1. a Ga dangling bond (backed by two As and one O) near the interface of Al2O3 on cation-terminated In0.5Ga0.5As(001), 0.5 Å into the In0.5Ga0.5As from interface 1, the upper cation-terminated (001) face of In0.5Ga0.5As against Al2O3, total charge 0, reaction: among the atoms of Ga• + HCl, a step that breaks As-In, In-O, O-Al and Cl-H and forms In-O, In-Cl, Ga-H and Al-O: HISS (remark: one path at one site in one model; a more direct path may be much lower; not checked against measurements) energy of the transition state relative to the neutral dangling bond alone and HCl in the gas 0.47 eV